Simulation summary

[r2SCAN + a Boltzmann size-effect model] C15 Al₂La, (110) top surface, current along [1-10], single crystal with fully diffuse surfaces (remark: not checked against measurements; its bulk resistivity comes from a calculation that missed its lab check): square-wire resistivity at 295 K (5 nm wide) = 83.9 μΩ cm, square-wire resistivity at 295 K (10 nm wide) = 67.1 μΩ cm, square-wire resistivity at 295 K (20 nm wide) = 58.9 μΩ cm
[r2SCAN+rVV10] TiCl₄ on a fluorinated β-Ga₂O₃(010) slab with 2.9 terminal and 8.7 bridging F per square nanometre, coverage 0.73 per nm², intact (remark: the surface is metastable, as it has a lower form): net Bader charge on the adsorbate = 0.15 e, vacuum level shift on adsorption = -0.51 eV
[r2SCAN+SOC] Ni2In3 (P-3m1), r2SCAN structure: mean Fermi velocity = 7.92 ×10⁵ m/s
[r2SCAN+rVV10] W_6 on TiN(111) whose next N layer is fully replaced by NH, lowest flat-lying form (remark: an idealized termination): shortest W-W distance within the cluster = 2.26 Å, shortest distance to a surface N atom = 2.00 Å, net Bader charge on the cluster = 2.36 e, net Hirshfeld spin moment on the cluster = 1.5 μB, adhesion energy against the free cluster frozen in this shape (positive if bound) = 6.03 eV
[r2SCAN meta-GGA] reduced-density amorphous InGaZnO₄ (ρ = 4.75 g cm⁻³), In atom (bonded to 5 O at 2.07 to 2.23 Å), defect-free, quenched sample 2 (remark: such values missed their lab check, which had only other elements; a learned potential made the glass; the sign means little, as η is near 1): quadrupole coupling C_Q of ¹¹⁵In = 197 MHz, field-gradient asymmetry η = 0.92
[ωB97X-D3(BJ)] gaseous Mg(EtCp)2⁺, doublet, cation of: bis(ethylcyclopentadienyl)magnesium: Hirshfeld charge on the Mg atom = 0.52 e, least positive Hirshfeld charge on one ethylcyclopentadienyl ligand = -0.04 e, most positive Hirshfeld charge on one ethylcyclopentadienyl ligand = 0.52 e, Hirshfeld spin population on the Mg atom = 0.03, lowest Hirshfeld spin population on one ethylcyclopentadienyl ligand = 0.07, highest Hirshfeld spin population on one ethylcyclopentadienyl ligand = 0.89
[r2SCAN meta-GGA] amorphous Ga-Zn oxide (Ga:Zn = 1:2), Zn atom (bonded to 4 O; 2.86 Å from the defect) at interstitial H (charge -1; as H on metal; nearest metals Zn at 1.6 Å, Zn at 1.7 Å, Zn at 2.9 Å, Ga at 3.0 Å and Zn at 3.2 Å) (remark: not checked against measurements; a learned potential made the glass; usually not the lowest form at this charge; without the cell's charged background, about 0.2 eV higher per unit of positive charge; with the core hole its sign may differ): initial-state Zn 1s binding-energy shift (relative to its element's mean in the defect-free film) = 0.50 eV, initial-state Zn 1s binding-energy shift (relative to the same atom without the defect) = -0.19 eV
[HSE06 ΔSCF on r2SCAN+rVV10 geometries] clean wurtzite ZnO(10-10), Hf atom (in C4H12HfN2; bonded to 2 N, and to 3 O of the surface) of the adsorbed product of the step Hf(NMe2)3* → Hf(NMe2)2* + NMe2* (earlier: Hf(NMe2)4 dissociates at its bond to NMe2), coverage 0.75 per nm² (remark: its lab check passed, but had no case like this; its calibration, in a metal, may not carry over; the product may have lower forms; less sure for a transition metal in a compound): core-level Hf 4f7/2 binding energy (from the vacuum level of the adsorbate-free surface, calibrated to one measured line) = 21.58 eV
[PBE0-D3(BJ)] gaseous MoCl2: dipole moment = 2.56 D, HOMO energy = -6.72 eV, calculated HOMO-LUMO gap = 3.21 eV, zero-point energy = 5.2 kJ/mol, standard entropy at 298 K = 314 J/(mol K), harmonic wavenumber of the strongest infrared band = 419 cm-1
[HISS] O₂_i molecule in a-In-Ga-Zn-O at an In:Ga:Zn atomic ratio of 10:1:1, at a site beside a void where it rests at charge 0 as a triplet O2 molecule, with O bonded to In at 2.61 Å, and O bonded to Zn at 2.40 Å (remark: a learned potential made the glass; not checked against measurements, and a related check on crystals missed; one site in one model): transition level below conduction band (0/-2) = 0.97 eV, transition level below conduction band (0/-1) = 1.05 eV, transition level below conduction band (-1/-2) = 0.90 eV
[RPBE ΔSCF on r2SCAN+rVV10 geometries] uncovered (0001) face of ruthenium, O atom (in C4CrO4; bonded to C, and to Ru of the surface; O-C 1.21 Å, O-surface Ru 2.24 Å) of reacted Cr(CO)6 (split into C4CrO4 (on Ru) and 2 × CO (on Ru)), coverage 0.99 per nm² (remark: not checked against measurements; other products may be lower): core-level O 1s binding-energy shift (relative to O bonded to C in gaseous Cr(CO)6, after adding the adsorbate-free surface's work function) = -3.48 eV
[HISS] H interstitial near the Al₂O₃/4H-SiC(0001) interface, 5.2 Å into the 4H-SiC from interface 1, the Si face, (0001), of 4H-SiC against Al2O3, bonded to 1 C + 1 Si at charge +1, bonded to 4 Si at charge -1 (remark: one site in one model; the same calculation in HSE06 missed its lab check): transition level above valence band of 4H-SiC (+1/-1) = 2.15 eV
[ωB97M-V/SMD//B3LYP-D4 with no outer waters] monoanion [Ag(OH)₂]⁻ in water solution, linear, singlet: HOMO energy = -8.925 eV, LUMO energy (may be a diffuse state) = 0.813 eV, continuum solvation energy = -292.8 kJ/mol, dipole moment (about the center of mass) = 2.67 D
[r2SCAN+rVV10//rev-vdW-DF2] dissociation of adsorbed AlH₂F into AlHF* and H* on Al-terminated Al₃Ta(110) (remark: this method puts whole depositions too far uphill): reaction energy (each species adsorbed separately) = 0.72 eV
[PBEsol on r2SCAN geometries] additional copper atom in the amorphous ZrSiO₄ matrix, charge +2, Fermi level at mid-gap, mean over cells' lowest sites (remark: not checked against measurements; a learned potential made the glass): solution energy (against bulk Cu) = 1.34 eV, solution energy (against a free Cu atom) = -2.73 eV
[harmonic transition-state theory on RPBE//rev-vdW-DF2] decomposition of adsorbed CH₃C to adsorbed CH₃ and adsorbed atomic carbon on the Mo(321) surface: log10 of the forward rate constant in s⁻¹ (200 °C) = 3.0, log10 of the forward rate constant in s⁻¹ (300 °C) = 4.9, log10 of the forward rate constant in s⁻¹ (400 °C) = 6.3, log10 of the backward rate constant in s⁻¹ (300 °C, per site at unit coverages) = 0.7
[scalar-relativistic LDA] two-atom system of uncharged Cd and Tl in free space, lowest electronic state found, relative to the separate atoms (remark: not checked against measurements; lacks spin-orbit coupling, which matters here): interaction energy (1.2 Å apart) = 139.9 eV, interaction energy (1.3 Å apart) = 91.41 eV, interaction energy (1.4 Å apart) = 59.76 eV, interaction energy (1.5 Å apart) = 39.07 eV, interaction energy (1.6 Å apart) = 25.32 eV, interaction energy (1.8 Å apart) = 10.41 eV
[r2SCAN on r2SCAN+rVV10 geometries] free-standing HfO₂(111) (cubic P-43m parent phase, thickness of 5 cation layers), with 2 × (O replaced by NH) on each face per 44 Å² cell (remark: not checked against measurements; the film left that phase as it relaxed, and what it became depends on the search; the bare film was held to its symmetry): energy change from the bare film (per O replaced by NH, taking up NH3 and giving off H2O, negative if favorable) = 0.872 eV
[HSE06 (relaxed in HSE06)] F dopant at the O site of amorphous In-Zn-O with cation ratio In:Zn = 1:2, at an O site originally bonded to Zn at 2.02 Å, Zn at 2.04 Å, In at 2.09 Å, In at 2.16 Å (remark: a learned potential made the glass; not checked against measurements; one site in one model): reaction energy of filling the O vacancy (negative if favourable) (from ½F2, charge 0 when empty and +1 when filled, Fermi level at the conduction band minimum) = -4.56 eV, reaction energy of filling the O vacancy (negative if favourable) (from ½F2, charge +2 when empty and +1 when filled, Fermi level at the conduction band minimum) = -4.12 eV
[r2SCAN+rVV10//rev-vdW-DF2] dissociation of adsorbed PH₂ into PH* and H* on Si-terminated NiSi₂(111) (remark: not checked against measurements): reaction energy (each species adsorbed separately) = -0.18 eV
[HSE06 hybrid DFT] interstitial oxygen near the interface between amorphous HfO₂ and the underlying amorphous In₃GaZn₂O₈, 5.8 Å into the amorphous In3GaZn2O8 from interface 2, bonded to 1 O at charge +2, bonded to 1 Ga + 2 In + 1 Zn at charge -2 (remark: one site in one model; the defect moves or rebonds away from this site): net spin moment (charge state -1) = 1 μB, length of the O atom's shortest bond, to Ga (charge state -1) = 1.963 Å, intrinsic atomic orbital (IAO) charge of the O atom (charge state -1) = -0.90 e, largest Hirshfeld spin of one atom, on O (charge state -1) = 0.48 μB
[r2SCAN+rVV10] single Ni atom on suspended single-layer GaSe with one V_Se in the top face (remark: this method missed its lab check): binding energy (at its deepest site, against the free atom, positive if bound) = 5.43 eV, energy relative to the free atom (at the transition state for passing through) = -2.89 eV, energy relative to bulk Ni (at its deepest site) = -0.58 eV, energy relative to bulk Ni (at the transition state for passing through) = 1.96 eV
[rev-vdW-DF2//r2SCAN+rVV10] initially clean GaAs(110) with 2.2 adsorbed HF molecules per nm², 1.35 nm² cell (remark: r2SCAN+rVV10 missed its lab check on level shifts): shift of the vacuum level from the unmodified surface (against the potential deep in the slab) = 0.60 eV
[r2SCAN meta-GGA] diamond-cubic Ge (Fd-3m), Ge interstitial, at the measured lattice, charge +2 (remark: such values missed their lab check; one k-point can split like atoms by about 0.3 eV): initial-state Ge 2p binding-energy shift from the perfect crystal (one atom 0.0 Å from the defect's centre) = 1.19 eV, initial-state Ge 2p binding-energy shift from the perfect crystal (mean over 4 atoms 2.6 Å from the defect's centre) = 0.73 eV, initial-state Ge 2p binding-energy shift from the perfect crystal (mean over 6 atoms 2.9 Å from the defect's centre) = 0.65 eV, initial-state Ge 2p binding-energy shift from the perfect crystal (mean over 5 atoms 4.7 Å from the defect's centre) = 0.38 eV